β-AlF3, tin substituting for aluminum (Sn_Al) (site 1 of 2), 1 of 6 replaced / DFT (PBE) / substitution energy: 6.3 eV
ScInAlN3 (No. 156), oxygen substituting for nitrogen (O_N) (site 5 of 6), 1 of 24 replaced / DFT-LDA (remark: doubtful: it includes the strain energy of another functional's geometry) / substitution energy: -2.5 eV
Mg2SnSiN4 (No. 5), bismuth substituting for tin (Bi_Sn), 1 of 4 replaced / PBEsol+D3(BJ) (remark: doubtful: it includes the strain energy of another functional's geometry) / substitution energy: 2.8 eV
Ru2Pt (No. 155), palladium substituting for ruthenium (Pd_Ru) (next to 6 Pt and 6 Ru), 1 of 16 replaced / DFT (PBEsol) / substitution energy: 0.5 eV
4H-SiC (No. 186), phosphorus substituting for silicon (P_Si) (site 2 of 2), 1 of 16 replaced / DFT (PBEsol) / substitution energy: 1.9 eV
Sn2HfGeN4 (Cm), Sb substituting for Ge, 1 in 4 / SevenNet-l3i5 (machine-learned potential) / substitution energy: 1.8 eV
Sn3SiGe2C6 (No. 8), gallium substituting for germanium (Ga_Ge), 1 of 6 replaced / DFT (PBE) / substitution energy: 0.6 eV
cubic Ca3PCl3, carbon substituting for phosphorus (C_P), 1 of 4 replaced / DFT (PBEsol) (remark: doubtful: it includes the strain energy of another functional's geometry) / substitution energy: 5.1 eV
ordered Sn0.25Si0.75 (No. 115), aluminum substituting for tin (Al_Sn), 1 of 8 replaced / PET-MAD-S 1.6 (machine-learned potential) / substitution energy: -0.1 eV
Mg2PCl (R3m), S substituting for Cl, under +1.2% of biaxial strain in the (0001) plane (on the ordered crystal's own axes), 1 in 7 / PET-OMat-S (machine-learned potential) / substitution energy: 0.5 eV
AlSb (No. 156), zinc substituting for aluminum (Zn_Al), 1 of 18 replaced / DFT (PBE) (remark: doubtful) / substitution energy: 0.5 eV
B20 CoGe (P213), Zn substituting for Co, 1 in 16 / PET-OMat-S (machine-learned potential) / substitution energy: 1.5 eV
HfTe2 (No. 227), indium substituting for hafnium (In_Hf), 1 of 16 replaced / DFT (PBE) (remark: doubtful: it includes the strain energy of another functional's geometry) / substitution energy: 2.2 eV
LiF (No. 225), sulfur substituting for fluorine (S_F), 1 of 27 replaced / WC (remark: doubtful: it includes the strain energy of another functional's geometry) / substitution energy: 7.4 eV
ordered Sc0.6In0.4N (No. 12), calcium substituting for scandium (Ca_Sc) (site 1 of 2), 1 of 9 replaced / DFT (PBEsol) / substitution energy: 2.9 eV
gamma-InSe, cadmium substituting for indium (Cd_In) (site 1 of 2), 1 of 14 replaced / PBE+D3(BJ) / substitution energy: 0.7 eV